DFT results

Task: estimate the DFT (r2SCAN) result for an O atom (bonded to 1 In and 3 Zn; 3.87 Å from the defect) at interstitial H (charge +1; as a hydroxyl; nearest metals Zn at 2.4 Å, Zn at 2.4 Å, In at 2.5 Å, Zn at 2.8 Å and In at 2.9 Å) in a-InGaZnO (In:Ga:Zn = 5:1:6) (remark: not checked against measurements; a learned potential made the glass; without the cell's charged background, about 0.2 eV higher per unit of positive charge; with the core hole its sign may differ).
Answer: initial-state ΔBE(O 1s) vs. the O mean in the defect-free film 0.32 eV and defect-induced initial-state shift in the O 1s binding energy of the same atom 0.03 eV

Task: estimate the optB88-vdW//rev-vdW-DF2 result for the CH3C(O)2CHC(CH3)O* + O* → CH3C(O)2CHC(CH2)O* + OH* step on the (10-11) surface of Ru (remark: the same calculation in rev-vdW-DF2 missed its lab check; the barrier may be too low, as DFT didn't follow the whole path).
Answer: activation barrier with respect to the separately adsorbed reactants 1.21 eV

Task: estimate the r2SCAN+rVV10 result for the reaction C=C + HF → C(F)-CH of one molecule with one C=C bond in a-C:H network whose H atomic fraction is 36% (represented by C96H54) (at one 1.37 Å bond picked for a low product, with the attacked C bonded to 1 H and 2 C, and the double bond's other C to 3 C at angles of 108° and 127° to the bond) (remark: the glass is a bond-switching model).
Answer: calculated electronic gap of the cell at k = 0 before the gas molecule enters 2.22 eV, calculated Γ-point electronic gap of the cell in the initial state (molecule in place, not yet reacted) 2.22 eV, calculated E_g(Γ) at the transition state 1.58 eV and calculated Γ-point band gap of the product supercell 2.16 eV

Task: estimate the DD-r2SCAN result for a vacancy of Al next to interstitial H in α-Al2O3 (space group R-3c) (in its lowest form at each charge) (remark: the spin is unsure; the supercell may bias an open shell's anisotropy; not checked against measurements).
Answer: minimum principal component of the elastic dipole tensor for q = 0 (positive = expansive) 1.4 eV, middle principal value of the elastic dipole tensor P_ij at q = 0 (positive = expands the crystal) 6.1 eV and elastic dipole tensor, max. principal value (q = 0, > 0 for expansion) 10.3 eV

Q: What does rev-vdW-DF2 give for the reaction CH3CH2CH2CH* → CH3CH2CH2C* + H* on Ni/Si-terminated NiSi(111) (remark: this method missed its lab check)?
A: The E_TS − E_IS, with the adsorbed reactant as initial state is 1.14 eV.

Q: What does DD-r2SCAN give for interstitial Co in monoclinic HfO2 (space group P21/c) (net spin 1 μB at charge -2 and 0 μB at charge -3) (remark: one charge is never the lowest (negative U); may be a broken-symmetry spin state; such values missed their lab check)?
A: The vertical photoionization energy for electron emission from charge state -3 is 1.45 eV.

Q: What does DFT (r2SCAN) give for an O atom (bonded to 3 In and 1 Ga; 2.65 Å from the defect) at interstitial H (charge -1; as H on metal; nearest metals Ga at 1.6 Å, In at 2.5 Å, In at 2.8 Å, In at 3.1 Å and Ga at 3.2 Å) in amorphous InGaZnO4 (remark: not checked against measurements; a learned potential made the glass; usually not the lowest form at this charge; without the cell's charged background, about 0.2 eV higher per unit of positive charge; with the core hole its sign may differ)?
A: The initial-state ΔBE(O 1s) vs. the O mean in the defect-free film is 0.00 eV and the defect-induced initial-state shift in the O 1s binding energy of the same atom is -0.09 eV.

Task: estimate the hybrid DFT (HSE06) result for Se replacing one Sn atom in isolated 1L puckered SnSe (remark: the same atoms are lower as another defect; such values missed their lab check).
Answer: transition level (2+/0) above E_v -0.01 eV, transition level (2+/0) below E_c 1.61 eV and vacuum-aligned ε(+2/0) -4.79 eV